| crystal | system | theory | remark | result |
|---|---|---|---|---|
| a-InGaZnO$_4$ obtained at a quenching rate of 270 K ps⁻¹ | In atom (bonded to 5 O; 3.87 Å from the defect) at an O vacancy holding one H (charge +1; as H on metal; the missing O was bonded to 2 In and 1 Ga; nearest metals Ga at 1.9 Å, In at 2.3 Å, In at 2.6 Å, Zn at 2.8 Å and In at 3.1 Å) | HSE06 on r²SCAN geometries | such values missed their lab check, which had only other elements; a learned potential made the glass | ¹¹⁵In NMR quadrupolar coupling parameter C_Q -113 MHz |
| ligand exchange between RhCl(CO)$_2$ and SiH$_3$N(CH$_3$)$_2$ to give Rh(N(CH$_3$)$_2$)(CO)$_2$ and SiH$_3$Cl in the gas phase | - | PBE0-D3(BJ)//ωB97X-D3(BJ) | not checked against measurements | ΔH of reaction at 298 K 21.4 kJ mol⁻¹ |
| a-In–Ga–Zn–O with cation ratio In:Ga:Zn = 2:1:2 | O atom (bonded to 3 In and 1 Zn; 3.48 Å from the defect) at an O vacancy holding one H (charge +1; as H on metal; the missing O was bonded to 3 In; nearest metals In at 2.1 Å, In at 2.1 Å, In at 2.6 Å, In at 3.3 Å and Zn at 3.5 Å) | r2SCAN | such values missed their lab check; a learned potential made the glass | nuclear quadrupole coupling constant C_Q of ¹⁷O -2.93 MHz; EFG tensor asymmetry 0.40 |
| H-terminated Si(001)-(2×1) | band of the bend of SiH bonded to Ge and two Si (2 modes per cell) at the reacting site after the step H* + H* → H2(g) (with one atom from each of two neighbouring top atoms that aren't dimerised (SiH-H and GeH-H); each site atom also has an outer H), A$_{cell}$ = 2.4 nm² | PBEsol | not checked against measurements; the product may have lower forms; rough, from few k-points | I$_{IR}$ per cell (in-plane, x + y) 770 km/mol |
| CH$_3$O(ads) → HCHO(ads) + H(ads) on Ni-terminated δ-Ni$_2$Si(100) (axes b < a < c) | - | optB88-vdW//rev-vdW-DF2 | the same calculation in rev-vdW-DF2 missed its lab check | E$_{TS}$ − E$_{IS}$, with the adsorbed reactant as initial state 1.06 eV |
| the reaction SiHCl2* → SiHCl* + Cl* on Ni(111) | - | optB88-vdW//rev-vdW-DF2 | not checked against measurements | energy change of the surface reaction, each species adsorbed on its own -0.51 eV |
| gaseous TiCpMe | name: (cyclopentadienyl)(methyl)titanium | ωB97X-D3(BJ) | - | shortest centre–ligand Ti–C bond distance 2.168 Å; center-to-ligand d$_{max}$(Ti–C) 2.406 Å; ∠(C–Ti–Cp_cent) 173 degrees |
| the gas-phase dissociative electron attachment e⁻ + GeF2Br2 → GeFBr2⁻ + F | - | r²SCAN-D4//ωB97X-D3(BJ) | not checked against measurements | thermodynamic energy threshold E$_{thr}$ at 0 K 1.26 eV |
| originally adsorbate-free Ge(100) with buckled dimer rows in p(2×2) order, with 6.3 Br nm⁻² added by adsorption | A = 1.28 nm² per surface cell | r²SCAN+rVV10 | - | mean Bader charge per added bromine atom bonded to 1 Ge -0.42 e; d(Br-Ge), mean for added Br bonded to 1 Ge 2.302 Å |
| aluminum arsenide (AlAs) | ($\mathrm{O_{As}}$–$\mathrm{H_{i}}$) defect complex, charge 0, Cs symmetry, local vibrational mode: the 6th highest of 10 found about its light atoms, mostly of atoms other than the defect's H and O, in a phonon gap | r2SCAN | further local modes may be missing | proportion of the vibrational mode's kinetic energy carried by an Al neighbour 1.88 Å away from the O of the defect (greater share of 2 such neighbours) 0.21; fraction of the mode's kinetic energy on an Al atom 1.88 Å from the defect's O (smaller fraction of 2 such atoms) 0.20; modal KE fraction (Al neighbour, 1.86 Å from defect H) 0.11; fraction of the mode's kinetic energy on a nearby Al atom (larger contribution of 2 such atoms) 0.11; modal KE fraction (nearby Al, lower value of 2) 0.10; fraction of the mode's kinetic energy on a nearby As atom (larger contribution of 2 such atoms) 0.04 |
| clean (110) surface of tungsten | Mo(CO)6 adsorbed on a full inhibitor layer of 1,3-dimethylimidazol-2-ylidene (bound by IMe → C5H7N2* + ½ H2; 3.4 per nm²), less one molecule per cell,, slab cell with a surface area of 1.48 nm² | r²SCAN+rVV10 | not checked against measurements; the adsorbed molecule has taken so much charge that it has all but reacted | molecular E$_{ads}$, negative for exothermic adsorption -4.54 eV |
| the gas-phase dissociative electron attachment e⁻ + c-C4H8 → C4H7 (SMILES [CH]1CCC1) + H⁻ | parent molecule: cyclobutane | PBE0-D3(BJ)//ωB97X-D3(BJ) | not checked against measurements | thermodynamic energy threshold E$_{thr}$ at 0 K 3.44 eV |
| Cu at the [1$\bar{1}$00](11$\bar{2}$2) STGB in hcp Ru (tilt axis [1$\bar{1}$00], boundary plane (11$\bar{2}$2)) | solute concentration at the boundary of 1 atom/0.95 nm² | r2SCAN | only its sign was checked against measurements; the host has moments that may be an artifact | change in ideal work of separation per segregant atom, Rice-Wang thermodynamic model, segregant at its most favourable site on either fracture surface (negative if embrittling) -0.96 eV; ΔW$_{sep}$ (solute at its lowest-energy fracture-surface site) -0.16 J/m^2 |
| a-In–Ga–Zn–O with cation ratio In:Ga:Zn = 2:1:1 | Zn atom (neighbours O at 1.87, 1.93 and 1.96 Å; nearest metal Zn at 3.13 Å; 2.93 Å from the defect) at interstitial H (charge +1; as a hydroxyl; nearest metals Zn at 2.3 Å, Ga at 2.4 Å, Zn at 2.9 Å, Zn at 3.0 Å and In at 3.0 Å) | r2SCAN | not checked against measurements; a learned potential made the glass; the structure isn't a minimum in HSE06; without the cell's charged background, about 0.2 eV higher per unit of positive charge; with the core hole its sign may differ | initial-state Zn 1s core-level binding energy shift relative to the Zn average in the defect-free film 0.62 eV; defect-induced initial-state shift in the Zn 1s binding energy of the same atom 0.56 eV |
| the fcc Cu(111) / about 10 Å of melt-quenched W5Si3 / fcc Cu(111) junction | the lowest in energy of 3 small samples, listed from the bottom up, close-packed rows parallel, the two leads twinned | LAK + Landauer transport | the same calculation in r2SCAN missed its lab check on sharp joins of pure metals; a learned potential made the glass | specific resistance 2.54 fΩ m²; average electron reflection coefficient 73.9 %; Landauer conductance divided by cross-sectional area 0.2909 ×10¹⁵ S/m² |
| neutral Ne atom interacting with a neutral Os atom in vacuum | minimum-energy electronic state among those found | scalar-relativistic r²SCAN | - | energy spacing of the two most stable electronic configurations identified at an interatomic distance of 0.9 Å 0.84 eV; energy spacing of the two most stable electronic configurations identified at an interatomic distance of 1.3 Å 0.81 eV; energy spacing of the two most stable electronic configurations identified at an interatomic distance of 1.4 Å 0.19 eV; energy spacing of the two most stable electronic configurations identified at an interatomic distance of 1.6 Å 0.03 eV; energy spacing of the two most stable electronic configurations identified at an interatomic distance of 1.8 Å 0.47 eV; energy spacing of the two most stable electronic configurations identified at an interatomic distance of 2.4 Å 0.22 eV |
| AlMe2Cl adsorbed on the bare Mo(110) surface | non-dissociative adsorption, θ = 0.89 nm⁻² | r²SCAN+rVV10 | at best metastable, as a reacted form is lower in r2SCAN+rVV10 | d$_{min}$(Al_ads-Mo_surf) 2.71 Å; d$_{min}$(Cl_ads-Mo_surf) 2.60 Å; largest Δd(Al-Cl) on adsorption 0.186 Å; largest Δd(Al-C) on adsorption 0.046 Å; largest Δd(C-H) on adsorption 0.021 Å |
| tetragonal BaTiO$_3$(001) thin film (space group P4mm) with platinum (001) top and bottom electrodes shorted together | thickness 17 cation planes, terminated by BaO, in-plane biaxial strain -1%, face-centered cubic platinum strained to match the ferroelectric, abrupt junctions, single-domain state | r²SCAN+rVV10 | the same calculation in HSE06 missed its lab check | conduction-band offset from the electrode Fermi level (P away from the interface) 0.50 eV; n-type SBH (polarization into the interface) 0.96 eV; p-type SBH (polarization away from the interface) 1.76 eV; hole injection barrier at the electrode to which the polarization points 1.30 eV |
| hydrogenated amorphous silicon carbonitride (SiCN:H) with 39% H (modelled as Si36N22C28H54) | reaction Si-C + H2O → Si-OH + H-C of one molecule with one Si-C bond, at one 1.9 Å bond picked as typical, with the attacked Si bonded to 1 N and 3 C, and the leaving C to 1 H and 3 Si at angles of 104°, 110° and 121° to the bond | r²SCAN+rVV10 | this method missed its lab check on reaction energies; the glass is a bond-switching model | free energy change of the reaction at 25 °C with every gaseous species at 1 bar 1.58 eV; free energy change of the reaction at 400 °C with every gaseous species at 1 bar 2.19 eV; free energy change of the reaction at 900 °C with every gaseous species at 1 bar 2.97 eV |
| a-SiO$_2$ with an OH site density of 4.1 sites/nm² | reaction O-H* + CoCp2 → O-Co(C5H5)* + CpH (CoCp2 = bis(cyclopentadienyl)cobalt) at a full inhibitor layer of (dimethylamino)trimethylsilane (bound by SiMe3(NMe2) + H* → SiC3H9* + C2H7N; 2.8 per nm²), at a gas pressure of 10 Pa, in a 1.45 nm² simulation cell | transition-state theory on rev-vdW-DF2//r²SCAN+rVV10 | not checked against measurements; a higher saddle may lie on the way; a spectator ligand has slipped on or left its metal; from a constrained structure, not a true saddle; one patch of a glass that a learned potential made; the slab has a lower form; with estimated vibrations | log10 of net reaction events per site per second at 150 °C, disregarding competing reactions -32.7; log10 of net reaction events per site per second at 250 °C, disregarding competing reactions -26.5; log10 of net reaction events per site per second at 350 °C, disregarding competing reactions -22.3 |
| fluorinated α-phase Al$_2$O$_3$(0001) with 15.3 F per square nanometre | reaction Al* + 3 F* + Hhfac(g) → Al vacancy + AlF2(hfac)(g) + HF(g) at a top Al atom (originally bonded to 3 O and 3 F), A = 1.37 nm² per surface cell | r²SCAN+rVV10 | this method missed its lab check on which materials etch | energy of the overall reaction per atom removed 3.91 eV |
| gas-phase reaction As(OiPr)3 → As(OH)(OiPr)2 + propene | - | transition-state theory on r²SCAN-D4//PBE0-D3(BJ) | not checked against measurements | log10 of the high-pressure-limit rate constant in s⁻¹ at 200 °C -10.8; log10 of the high-pressure-limit rate constant in s⁻¹ at 300 °C -6.5; log10 of the high-pressure-limit rate constant in s⁻¹ at 400 °C -3.4 |
| Be-substituted polar orthorhombic HfO$_2$ with Be on 3.12% of cation sites and 1.56% of the O sites vacant to compensate it | (111) film, +2% epitaxial strain, one Hf$_{31}$BeO$_{63}$ SQS supercell | r2SCAN | not checked against measurements | a-axis length 5.296 Å; unit-cell dimension along the b axis 5.089 Å; lattice constant c 5.074 Å |
| amorphous indium zinc oxide with an atomic In:Zn ratio of 1:2 | In atom (bonded to 5 O; 3.97 Å from the defect) at an O vacancy (charge +2; the missing O was bonded to 4 In; nearest metals In at 2.4 Å, In at 2.4 Å, In at 2.5 Å, In at 2.7 Å and Zn at 3.0 Å) | r2SCAN | not checked against measurements; a learned potential made the glass; the structure isn't a minimum in HSE06; without the cell's charged background, about 0.2 eV higher per unit of positive charge; with the core hole its sign may differ | initial-state In 1s core-level binding energy shift relative to the In average in the defect-free film -0.21 eV; defect-induced initial-state shift in the In 1s binding energy of the same atom 0.01 eV |